Al3GaAs3Sb in P3m1 | LDA | theoretical electronic gap between occupied and empty levels 0.062 eV
Si11C in Pmm2, Sn(Si) center (site 5 of 7), 1-in-44 replacement | vdW-DF-cx | theoretical electronic gap between occupied and empty levels 0.000 eV
GeSi13 in Imm2, V(Si)⁰ center (site 6 of 7), cell size N_atoms = 70 | PBEsol | theoretical electronic gap between occupied and empty levels 0.000 eV
Sn5Ge5Si6 in P1, Pb(Sn) center (site 1 of 5), 1-in-10 replacement | PBEsol | theoretical electronic gap between occupied and empty levels 0.000 eV
Pb8Se3Te5 in Pmm2, V(Se)⁰ center (site 3 of 3), cell size N_atoms = 32 | HSEsol (remark: doubtful) | theoretical electronic gap between occupied and empty levels 0.455 eV
c-Hf3N4, Mo(Hf) center, 1-in-12 replacement | TPSSh | theoretical electronic gap between occupied and empty levels 0.488 eV
SnAl2O5 in Cmcm, V(Al)⁰ center, cell size N_atoms = 48 | r²SCAN | theoretical electronic gap between occupied and empty levels 0.811 eV
TiSe2, sheet | HSE06 | theoretical electronic gap between occupied and empty levels 0.162 eV
Ba2OTe in P4/nmm, Sb(Te) center, dopant: Sb, 12.5% | DD-RSH-CAM | theoretical electronic gap between occupied and empty levels 1.308 eV | net magnetic moment of the simulation cell (spin only) 1 μ_B | largest single-site spin moment (m_max) 0.465 μ_B
ScSi2TaO8 in I-4, Zr(Sc) center, 1-in-4 replacement | HSE06 | theoretical electronic gap between occupied and empty levels 0.000 eV | net magnetic moment of the simulation cell (spin only) 1 μ_B | largest single-site spin moment (m_max) 0.136 μ_B
Al2Mg2Se5 in P-3m1, Sn(Al) center, 1-in-8 replacement | LDA | theoretical electronic gap between occupied and empty levels 0.000 eV
Si7C in I-42m, V(Si)⁰ center (site 1 of 3), cell size N_atoms = 32 | PBEsol | theoretical electronic gap between occupied and empty levels 0.000 eV
TiHf3Se8 in P-3m1, P(Se) center (site 3 of 4), 1-in-24 replacement | r²SCAN+D3(BJ) | theoretical electronic gap between occupied and empty levels 0.000 eV
SnCdCu2S2Se2 in Fmm2, P(Se) center, 1-in-8 replacement | PBEsol+D3(BJ) | theoretical electronic gap between occupied and empty levels 0.000 eV
AlIn5As2Sb4 in Pm, Sb(In)⁰ center (site 3 of 5), cell size N_atoms = 24 | HSE06 | theoretical electronic gap between occupied and empty levels 0.000 eV
Au3K3As2 in R-3m, Pb(Au) center, 1-in-12 replacement | DD-r²SCANH | theoretical electronic gap between occupied and empty levels 0.000 eV